Calculated properties

* Cd3MnSe4 in R3m, #160: HSE06 (remark: not the ground state) calculated band-gap energy 1.35 eV
* TiRu2NiAl2 in Cmmm, on the lattice of TiRu2RhAl2: PET-OMat-S (machine-learned potential) (remark: without LO-TO splitting) ω_max(Γ) 320 cm-1
* LiYPdSi in F-43m, #216: PET-OMat-S (machine-learned potential) softest optical mode frequency at q = 0 (negative if unstable) 149.0 cm-1, directionally averaged lattice thermal conductivity κ_L at 300 K 2.527 W/mK, isotopically pure lattice thermal conductivity κ_pure at 300 K, averaged over x, y and z 2.572 W/mK
* TiNbV4 in F-43m: PBEsol softest optical mode frequency at q = 0 (negative if unstable) 147.6 cm-1
* ZrSc7As4 in I-42m: r2SCAN formation energy per atom -1.11 eV/atom
* In4GaAlP6 in P3m1, #156: PBEsol hole effective mass (harmonic mean over directions) 0.205 m_0, G_H 35.47 GPa, E_VRH 91.31 GPa, C11 121.0 GPa, C12 50.08 GPa
* ordered Hf0.75Ti0.25C in I4/mmm, #139: r2SCAN bulk resistivity at room temperature 17.9 uOhm cm
* AgRuAu2 in I-4m2, #119: HSE12s electronic density of states near the Fermi level (within about 0.2 eV) 0.418 states/eV per atom, spin polarisation in the vicinity of the Fermi level -52.78 %, maximum site-projected spin moment 2.725 μ_B